First-principles data

When gaseous MoO3 is calculated with PBE0-D3(BJ), the magnitude of the electric dipole moment, μ is 4.78 D, the HOMO level is -9.13 eV, the theoretical HOMO-LUMO gap (E_LUMO − E_HOMO) is 4.44 eV, the zero-point correction is 23.6 kJ/mol and the standard molar entropy at 298 K is 284 J/(mol K).
We ran HSE06 ΔSCF on r2SCAN+rVV10 geometries on an F atom (bonded to Si of the surface) of reacted hexafluorobutadiene (split into C4F5 (on N) and F (on Si)) on amorphous Si3N4 slab terminated by NH2 (4.3 nm⁻²) and NH (4.3 nm⁻²) (coverage 0.86 per nm²) (remark: its lab check passed, but had no case like this; one small patch, and a learned potential made the glass; the surface is metastable, as it has a lower form; other products may be lower) and found that its binding energy Eb of the fluorine 1s level with respect to the vacuum level of the surface without adsorbates (calibrated to one measured line) is 689.61 eV.
When an As dangling bond (backed by one Al, one Ga and one In) with added Cl near the interface of Al2O3 on As-terminated In0.5Ga0.5As(001) (0.8 Å into the In0.5Ga0.5As from interface 2, the lower As-terminated (001) face of In0.5Ga0.5As against Al2O3) is calculated with DFT-HSE06 (remark: one site in one model; the defect moves or rebonds away from this site; the site was built around H, so may be tight; a lower structure may be missing; the passivant doesn't stay bonded at the defect; includes a wider rearrangement of the stack; not checked against measurements), the Cl binding energy Eb (free-atom reference, positive if bound, EF at In0.5Ga0.5As midgap) is 2.45 eV.
When an inhibitor layer of aniline (bound by aniline + NH2* → C6H6N* + NH3) on aminated (001) facet of monoclinic HfO2 with bridge sites occupied by NH2 at 3.8 groups/nm² and OH at 3.8 groups/nm² (1.06 nm² cell) is calculated with rev-vdW-DF2//r2SCAN+rVV10 (remark: r2SCAN+rVV10 missed its lab check on layers' densities and losses; the slab has a lower form), the reaction energy per added molecule from 0 to 0.9 per nm² is 0.01 eV, the reaction energy per added molecule from 0.9 to 1.9 per nm² is -0.06 eV, the reaction energy per added molecule from 1.9 to 2.8 per nm² is -0.08 eV and the reaction energy per added molecule from 2.8 to 3.8 per nm² is -0.18 eV.